Formula; Symmetry; Case; Theory; Remark; Result
diamond cubic Si; Fd-3m; substitutional B neighboring substitutional Al; hybrid DFT (HSE06); shallow levels aren't counted; highest stable charge 0 e
Fe2Pt; Pnma; -; r2SCAN with spin–orbit coupling; -; "orbital moments (spins along a, Pt) 0.091 μB; orbital moments (spins along c, Pt) 0.089 μB"